First-principles data

Cu3BiSe4 (No. 31), cadmium-for-copper substitution (CdCu) (site 1 of 2), sublattice concentration 1/12
functional: DFT-HSE06
substitution energy: -0.83 eV

WRh8, slab model of the (110) surface, around 11 Å thick, {100} surface in the parent cubic setting, substitutional Pt on the outermost Rh sites
functional: DFT-HSE06
computed band gap: 0.00 eV

CsLi2H3O3 (No. 11), phosphorus-for-oxygen substitution (PO) (site 2 of 3), 16.7% P doping
functional: GW (G₀W₀@r2SCAN)
remark: doubtful
computed widest gap near the Fermi level: 2.837 eV

ordered Ge0.5Si0.5O2(001) surface (No. 113), 11.2 Å thick
functional: SevenNet-l3i5 (machine-learned potential)
surface energy: 2.27 J/m2

Y2CuTe(001) surface (No. 63), 8.7 Å thick
functional: r2SCAN+SOC
density of states within about 0.2 eV of the Fermi level: 0.735 states/eV per atom

ordered Hf0.5Zr0.5STe (No. 8)
functional: r2SCAN+D3(BJ)-ATM+SOC
energy of formation: -1.45 eV/atom

Sr4MgIn3 (No. 166)
functional: DFT-HSE06
energy of formation: -0.37 eV/atom

Mg3CdZn2S6 (No. 160), neutral magnesium vacancy defect (VMg) (site 2 of 3), 48-atom simulation cell
functional: r2SCAN+rVV10
net spin moment of the cell: 1.932 μB
largest spin moment on one atom: 0.411 μB

InSnSb (No. 156), lead-for-indium substitution (PbIn), sublattice concentration 1/9
functional: DFT-PBEsol
remark: doubtful
density of states within about 0.4 eV of the Fermi level: 0.506 states/eV per atom

NbWRh2Ni4 (No. 65)
functional: mBEEF
remark: doubtful: it includes the strain energy of another functional's geometry
energy of mixing from WRhNi2 and NbRhNi2 in the P4/mmm structure: 6.840 meV/atom

ZnN6 (No. 5)
functional: DFT-PBEsol
shear modulus (Hill average): 7.43 GPa
Young's modulus (Hill average): 19.41 GPa
Poisson's ratio (Hill average): 0.307

ordered Hf0.5Ti0.5S2 (No. 4)
functional: DFT-r2SCAN
energy of formation: -1.53 eV/atom